Q: What does r2SCAN give for rhombohedral Cr3 Si1 Ti2 (space group R$\bar{3}$m)?
A: The Re ε$_{r}$ at 633 nm wavelength is -2.5 and the Im(ε) at 633 nm is 29.

Task: estimate the r2SCAN result for tetragonal Rh3 Ti5 (space group P4/mmm).
Answer: Re ε$_{r}$ at 633 nm wavelength 3.0 and Im(ε) at 633 nm 29

Task: estimate the r2SCAN result for orthorhombic Al1 Cr1 Si1 (space group Fdd2).
Answer: Re ε$_{r}$ at 633 nm wavelength 9.7 and Im(ε) at 633 nm 16

Task: estimate the r2SCAN result for rhombohedral Ba1 Ga4 Ir1 Pd2 (space group R$\bar{3}$m).
Answer: Re ε$_{r}$ at 633 nm wavelength -1.6 and Im(ε) at 633 nm 14

Task: estimate the r2SCAN result for rhombohedral Cu2 La1 Mg1 (space group R$\bar{3}$m).
Answer: Re ε$_{r}$ at 633 nm wavelength -6.3 and Im(ε) at 633 nm 16

Task: estimate the r2SCAN result for tetragonal Co1 Ni2 Pt1 (space group P4/mmm).
Answer: Re ε$_{r}$ at 633 nm wavelength -10 and Im(ε) at 633 nm 31

Q: What does r2SCAN give for Ni5CuB2 (space group Immm)?
A: The Re ε$_{r}$ at 633 nm wavelength is -3.9 and the Im(ε) at 633 nm is 18.

Task: estimate the r2SCAN result for monoclinic In2 Pt3 Sn2 (space group C2/m).
Answer: Re ε$_{r}$ at 633 nm wavelength -4.8 and Im(ε) at 633 nm 16

Q: What does r2SCAN give for cubic Cr2 W1 (space group Fd$\bar{3}$m)?
A: The Re ε$_{r}$ at 633 nm wavelength is 11 and the Im(ε) at 633 nm is 38.

Task: estimate the r2SCAN result for La2Zn4In3Ga (space group P-4m2).
Answer: Re ε$_{r}$ at 633 nm wavelength -3.1 and Im(ε) at 633 nm 25

Q: What does r2SCAN give for rhombohedral Al7 La3 Mg2 (space group R$\bar{3}$m)?
A: The Re ε$_{r}$ at 633 nm wavelength is -2.8 and the Im(ε) at 633 nm is 31.

Task: estimate the r2SCAN result for tetragonal Au1 Cu1 Ga2 Se4 (space group I$\bar{4}$2m).
Answer: Re ε$_{r}$ at 633 nm wavelength 7.9 and Im(ε) at 633 nm 5.2